reaction Co(CO)3(NO)(g) + 4 SiH2I2(g) → CoSi2(s) + 2 SiI4(g) + 3 CO(g) + 4 H2(g) + NO(g); rev-vdW-DF2 (remark: this method missed its lab check, putting depositions too far uphill); reaction energy (electronic) 2.08 eV; Gibbs free energy change at 200 °C for gaseous reactants and products each at 1 bar -0.81 eV; Gibbs free energy change at 300 °C for gaseous reactants and products each at 1 bar -1.34 eV; Gibbs free energy change at 400 °C for gaseous reactants and products each at 1 bar -1.88 eV
4H-SiC(0001):H (1 H per top Si), band of the Si-H stretch of SiH bonded to three C (4 modes per cell) at the reacting site before the step Si-H* + SiMe3(NMe2) → Si-SiMe3* + HNMe2, in-plane cell area of 1.0 nm²; DFT (PBEsol); mean harmonic wavenumber weighted by IR intensity 2117 cm⁻¹
AlN [F-43m], As_N at the (111) intrinsic stacking fault, charge state 0; r²SCAN (VASP); Bader charge of As at the site nearest the fault plane -2.2 e; minimum As–Al separation for the site nearest the fault plane 2.224 Å; As off-site displacement (site nearest the fault plane) 0.01 Å; arsenic Bader net charge away from the fault (bulk-like site) -2.2 e; shortest As–Al bond length far from the fault 2.223 Å; off-center displacement of As far from the fault 0.01 Å
TiN [Fm-3m], close-packed A-type ledge, whose riser is a square microfacet, on the (111) face (nitrogen termination), unreconstructed single-layer step, vicinal (223) surface, terrace width 12.0 Å, most stable edge termination in PBEsol at mid-range chemical potentials, lowest-coordinated atom 3-fold N, deficit of 0.33 N atoms per period relative to bulk plus terraces; r²SCAN+rVV10 on rescaled PBEsol geometries (remark: such dipoles came out smaller than the few measured ones); step dipole per period along the edge (positive values lower the work function) 1.101 D
Sn(tBu)(NMe2)3 adsorbed on bare Cu(111), not dissociated, surface concentration 0.67E14 cm-2; r²SCAN+rVV10 (remark: this method missed its lab check; partly dissociated, with a bond stretched by over 18%; at best metastable, as a reacted form is lower in r2SCAN+rVV10); adsorption energy, negative when adsorption is favourable -1.97 eV
polar orthorhombic (Pca21) HfO2 with Lu on 6.25% of the cation sites and Nb on 6.25% of the cation sites, 0 GPa, one Hf28Lu2Nb2O64 quasirandom supercell, lowest of the unconstrained ferroelectric switching paths found, 32 formula units; HSE06 on r²SCAN+rVV10 geometries (remark: not checked against measurements); polarisation switching barrier 66.9 meV per formula unit
amorphous InGaZnO4, O atom (neighbours Ga at 1.87 Å (which has 4 O), Zn at 1.90 Å (4 O), In at 2.10 Å (5 O)), defect-free, quenched sample 2, 1 eV broadening, energy scale calibrated to ZnO's measured peak; r²SCAN with half a core hole (remark: such values missed their lab check; a learned potential made the glass); oxygen K-edge photoabsorption onset (defined by σ reaching 0.25 Mb) 531.86 eV; spectral centroid Ec of the oxygen K-edge absorption in the range 528 to 548 eV 538.94 eV; energy of the 1st of 2 peaks in the oxygen K-edge X-ray absorption spectrum 534.8 eV; energy of the 2nd of 2 peaks in the O K-edge XANES 538.5 eV
gaseous Hf(NEtMe)2, name: bis(ethylmethylamido)hafnium; binary-encounter-Bethe (BEB) theory on Hartree-Fock orbitals with an ωB97M-V threshold (remark: not checked against measurements; Hartree-Fock's electronic state may differ from DFT's); electron-impact ionisation rate coefficient for Maxwellian electrons at kT = 2 eV 3e-15 m³/s; electron-impact ionisation rate coefficient for Maxwellian electrons at kT = 3 eV 1.3e-14 m³/s; electron-impact ionisation rate coefficient for Maxwellian electrons at kT = 5 eV 5.3e-14 m³/s; electron-impact ionisation rate coefficient for Maxwellian electrons at kT = 10 eV 2.1e-13 m³/s